First-principles data

Task: estimate the transition-state theory on HSE06-D3(BJ)//r2SCAN+rVV10 result for the reaction Ge2H6(g) + H* → GeH3* + GeH4(g) (exchange with a surface group; the molecule's Ge atom gives one of its own H atoms to the leaving group, and takes the surface's) at a surface Si atom on H-covered Si(001)-2×1, strained by +1.5% in its plane (2.44 nm² cell) (remark: not checked against measurements).
Answer: lg(r/s⁻¹) per free surface site, gas → TS, 1 Torr, 400 °C -5.7, lg(r/s⁻¹) per free surface site, gas → TS, 1 Torr, 600 °C -3.6, lg(r/s⁻¹) per free surface site, gas → TS, 1 Torr, 800 °C -2.2, lg(r/s⁻¹) per free surface site, gas → TS, 1 Torr, 1000 °C -1.2, log10 k_ads→TS (k in s⁻¹) at 400 °C 1.4 and log10 k_ads→TS (k in s⁻¹) at 600 °C 4.3

Q: What does transition-state theory on RPBE//r2SCAN+rVV10 give for the ligand transfer F* + NbCl5 → Cl* + NbFCl4, which hands Cl to a top Si atom (originally bonded to 3 O and 1 F) on low-cristobalite SiO2(101) with 4.9 F per nm² (1.63 nm² cell) (remark: r2SCAN+rVV10 missed its lab check on barriers; a higher saddle may lie on the way)?
A: The log10 of the pseudo-first-order rate constant in s⁻¹ per free site, from the gas at 1 Torr and 150 °C is -21.7, the log10 of the pseudo-first-order rate constant in s⁻¹ per free site, from the gas at 1 Torr and 250 °C is -17.6 and the log10 of the pseudo-first-order rate constant in s⁻¹ per free site, from the gas at 1 Torr and 350 °C is -14.8.